Calculated properties

Dy15AsO24 [R3] by HSEsol => volume 14.5 Å³/atom